Simulation summary

NiMgO2 in C2/m, neutral O vacancy (V_O) (next to 2 Mg and 4 Ni), simulation box of 24 atoms / r2SCAN+rVV10 (remark: doubtful: the moment doesn't fit the electron count, so bands are partly filled on this k-mesh) / cell spin magnetic moment 10.12 Bohr magnetons / maximum site-projected spin moment 1.635 Bohr magnetons
Fe4InAgO8 in I-4m2 / PBEsol / maximum site-projected spin moment 3.588 Bohr magnetons
Pt2GeSi in P2_1/m / PBE / atomic volume 16.1 Å³/atom
Ti2Ni2AlP in R3m, neutral Ti vacancy (10-fold site), 24-atom cell, from the pure elements / PET-OMat-S (machine-learned potential) / E_form 3.34 eV
Ga2CS in R3m, neutral Ga vacancy (V_Ga) (3-fold site), simulation box of 28 atoms / HSE06@PBE (remark: doubtful) / computed largest energy gap near the Fermi level 1.300 eV
Pt2SnS2Te2Se2, two-dimensional structure / HSE06 (remark: doubtful: it includes the strain energy of another functional's geometry) / ΔE_mix vs. isostructural 2D SnPt2S2Se4 and 2D SnPt2S2Te4 3.451 meV/atom
Pd2TeSe in P-6m2 / PBEsol / atomic volume 19.5 Å³/atom
MoW2S3Se3 in Cm, two-dimensional structure, 1 ML / r2SCAN+rVV10 (remark: doubtful) / EA 3.93 eV
SnSi2Ge3(11-20) surface in P3m1, 8.1 Å layer with hydrogen surface passivation / PBEsol / centre-to-centre vertical distance between the film's highest and lowest atoms other than hydrogen 6.343 angstrom / closest contact distance among atoms other than hydrogen 2.345 angstrom
Ni2CoMn in Pmmm / MEAM (force field) (remark: not the ground state) / bulk modulus K 182 GPa
Sn2SiGeO8 in Immm / PBEsol / static relative permittivity 13.4
Zr7HfN8 in C2/m, neutral Zr vacancy (V_Zr) (site 3 of 4), simulation box of 32 atoms / r²SCAN / DOS near E_F (about ±0.4 eV) 0.267 states/eV per atom
Al2InGa9N12 in Cm, neutral Al-on-Ga antisite (site 4 of 6), 24-atom cell / PBEsol / average nearest-neighbor outward relaxation at the defect site -0.046 angstrom / maximum displacement of a host atom from its unrelaxed position 0.053 angstrom
RuCoSi2 in P21, (100) surface, 13.8 Å film / PBE / mean NN distance 2.325 angstrom / extent of the slab's atomic coordinates along the surface normal 12.62 angstrom / minimum atomic pair distance r_min 2.299 angstrom
NbTiH4 in R-3m, Mn substitutional on Ti (Mn_Ti), 1-in-4 replacement / optB88-vdW / DOS near E_F (about ±0.4 eV) 0.356 states/eV per atom / spin polarization near the Fermi level -16.93 % / cell spin magnetic moment 1.091 Bohr magnetons / maximum site-projected spin moment 1.369 Bohr magnetons
aluminum antimonide(100) surface in I-4m2, film thickness 5.5 Å / LDA (remark: doubtful: it includes the strain energy of another functional's geometry) / specific surface energy 0.43 J m⁻²
body-centered cubic gold(111) surface, film thickness 9.4 Å / PBEsol / DOS near E_F (about ±0.2 eV) 0.348 states/eV per atom
silver gallium oxide in P3m1 / SevenNet-0 (machine-learned potential) / Voigt–Reuss–Hill shear modulus 14.46 GPa / Young's modulus E in the Hill approximation 41.24 GPa / elastic stiffness c11 110.3 GPa / elastic stiffness c12 77.57 GPa / elastic stiffness c13 73.72 GPa / elastic stiffness c33 188.8 GPa
cubic SrTiO3 in Pm-3m, La substituting for Sr, 25% La / r2SCANh (remark: doubtful: the k-mesh, or the interpolation on it, may be too coarse) / computed largest energy gap near the Fermi level 3.102 eV / cell spin magnetic moment 0.000 Bohr magnetons / maximum site-projected spin moment 0.000 Bohr magnetons [expt.: undoped SrTiO3 (cubic perovskite, Pm-3m): band gap = 3.25 eV]
Sn3Se2S4 in P-1, two-dimensional structure, 2 ML / HSE06@PBE / EA 4.96 eV
R8 silicon, As at a substitutional site (As_Si) (site 2 of 2), with 12.5% arsenic / LDA / computed gap between the highest occupied and lowest unoccupied levels 0.000 eV
PbPSe3 in P2_1/c, I substitutional on Se (I_Se) (site 1 of 3), 1-in-24 replacement / PBEsol / ΔE_sub 0.63 eV
NaSbTe2(11-20) surface in P3m1, film thickness 15.6 Å / PBEsol (remark: doubtful: the cells may differ in a second way, such as a distortion that only some of them made, so their differences needn't come from the stated change) / mean NN distance 2.847 angstrom / minimum atomic pair distance r_min 2.723 angstrom
AuCu5 in P2/m, (001) surface, 12.8 Å film / PET-MAD-S 1.6 (machine-learned potential) / specific surface energy 1.68 J m⁻²
LiF in Fm-3m, (110) surface, 4.3 Å film / rSCAN / specific surface energy 0.98 J m⁻² [expt.: LiF (Fm-3m): surface energy = 0.34 J/m² (single crystal)]
NiPtGe2(010) surface in P2_1/m, film thickness 7.2 Å / PBE (remark: doubtful: it includes the strain energy of another functional's geometry) / specific surface energy 1.27 J m⁻²
Mo4S6SeTe in P3m1, neutral S vacancy (V_S) (site 2 of 6), simulation box of 36 atoms / PBE+D3(BJ) / average nearest-neighbor outward relaxation at the defect site 0.016 angstrom / maximum displacement of a host atom from its unrelaxed position 0.081 angstrom
digallium pentatelluride in I4/m, neutral Te vacancy (V_Te) (3-fold site), Te-rich case, periodic cell with 28 atoms / PBEsol+D3 (remark: doubtful: it includes the strain energy of another functional's geometry) / E_form 2.35 eV
6H-ZnS in P63mc, neutral S vacancy (site 2 of 3), 36-atom cell, Zn-rich / SevenNet-0 (machine-learned potential) / E_form 2.32 eV
sodium thallide(110) surface in Pm-3m, film thickness 13.6 Å / vdW-DF2 / computed band gap E_g 0.00 eV
Ti2CN in R-3m / PBE / DOS near E_F (about ±0.4 eV) 0.302 states/eV per atom
ZnHgCdTe3 in P1, Sb substitutional on Te (Sb_Te) (site 1 of 6), 1-in-18 replacement / PBEsol / computed largest energy gap near the Fermi level 0.256 eV / computed gap between the highest occupied and lowest unoccupied levels 0.000 eV